BaSrInAsO<sub>6</sub> (F-43m) | r2SCAN meta-GGA | density 6.654 g/cm³ | mean distance to the nearest neighbour 2.075 Å | lattice constant a 7.988 Å | mean distance from the In site to its 6 nearest neighbours 2.143 Å
barium strontium zirconium sulfide (BaSrZrS<sub>4</sub>) (P2<sub>1</sub>/m) | r2SCAN meta-GGA | density 3.565 g/cm³ | mean distance to the nearest neighbour 2.585 Å | lattice constant a 7.164 Å | lattice constant b 7.014 Å | lattice constant c 8.655 Å | β of the conventional cell 107.8 °